Simulation summary

Crystal	Space group	Functional	Result
orthorhombic AlNiSc2	Pmm2	r2SCAN	bare plasma frequency ωpl 3.53 eV; square root of the mean-square Fermi velocity 4.48 ×10⁵ m/s; ρ0λ product 18.3 ×10⁻¹⁶ Ω m²; plasma frequency along the direction where it is lowest 2.16 eV; largest principal plasma frequency 4.69 eV; resistivity × MFP along the best axis 11.0 ×10⁻¹⁶ Ω m²
monoclinic C6H10Br4FeN2	P21/m	r2SCAN+rVV10	electron effective mass along the b axis 4.0 m_0; effective mass of electrons along the crystallographic a axis 14 m_0
tetragonal AgPd3Zr8	P4/mmm	r2SCAN	ε2^inter(3 eV) 13; ε2^inter(5 eV) 9.4
monoclinic CuS3O9	Cc	r2SCAN	electron effective mass along c 14 m_0
Ca3CoNb2O9	P21/c	r2SCAN+U	hole effective mass along the b axis 6.0 m_0; mh* (7° from a*) 8.9 m_0; hole effective mass at 7° from the c axis 16 m_0
monoclinic ZrSc2Na2Se6	C2/m	r2SCAN+rVV10	electron occupation of the 3d subshell per scandium atom 1.6; electron occupation of the 4d subshell per zirconium atom 2.6; electron occupation of the 4p subshell per selenium atom 4.8; barycentre of the filled part of the Se 4p band referenced to the valence band edge Ev -2.23 eV
tetragonal Pt6NiMn	P4/mmm	r2SCAN	magnetization M 0.0 Bohr magnetons per atom
CsSbO3	R-3	r2SCAN shifted to the HSE06 gap	n(0) 1.73; electronic part of the relative permittivity (εel) 3.01; refractive index at 589 nm 1.76; optical birefringence (λ → ∞) 0.010; birefringence at 589 nm 0.011; V-number 39
monoclinic FrLi5B2O6	C2/c	r2SCAN	m*_DOS (electrons) 0.51 m_0; 300 K effective density of conduction-band states NC 9.1e+18 cm^-3; splitting between the lowest and second-lowest conduction bands 1.79 eV; hole effective mass 5.0 m_0; density-of-states mass md* for holes 9.6 m_0; valence band effective density of states Nv at room temperature 7.4e+20 cm^-3
Pd6Au5Zn	Cmmm	r2SCAN	Vzz(Zn) 0.17 ×10²¹ V/m²; (Vxx − Vyy)/Vzz at the Zn site 0.69; abs(CQ) for Zn 0.515 MHz; highest zero-field quadrupole resonance frequency of the Zn nuclei 0.143 MHz
chalcopyrite beryllium silicon nitride	I-42d	HSE06	calculated bandgap energy 4.9 eV
tetragonal Cu2AgCs2F7	I4/mmm	HSE06	calculated bandgap energy 2.9 eV
triclinic C14H18N4O2	P-1	HSE06	calculated direct gap Eg^dir 2.81 eV; calculated band-gap energy (incl. SOC) 2.77 eV
tetragonal BiLaSr	P4/nmm	r2SCAN+rVV10	ε2^inter(0.5 eV) 11; ε2^inter(0.75 eV) 14; ε2^inter(1 eV) 13; ε2^inter(1.25 eV) 13; ε2^inter(1.5 eV) 12; ε2^inter(2 eV) 9.3
In3Al	P4/mmm	r2SCAN	reflectance (λ = 450 nm) 93 %; reflectance (λ = 550 nm) 93 %; reflectance (λ = 633 nm) 93 %; reflectance (λ = 650 nm) 92 %
MgRuSn	P4/nmm	r2SCAN	calculated band-gap energy (incl. SOC) 0.00 eV